First-principles data

Within r²SCAN molecular dynamics, one impact of a neutral 25 eV He atom on bare W(100) (incident along the normal, on a line that passes 1.86 Å from W at the top and 1.99 Å from W at the top, slab at 0 K, depths below the host's highest atom, negative above it) (remark: one trajectory, not a mean) is found to have a distance from the projectile to its nearest atom (at 456.3 fs) of 1.64 Å.